DFT results

Na3Dy2TmTe6 [C2/m, no. 12] | r2SCAN+rVV10 | atomic volume 31 Å3/atom
Pt5Al2Ge [Pbam, no. 55] | r²SCAN | atomic volume 15 Å3/atom
KNaMnBr4 [P21/m, no. 11] | r2SCAN+U+rVV10 | atomic volume 31 Å3/atom
TiV5W6 [Immm] | r²SCAN | atomic volume 15 Å3/atom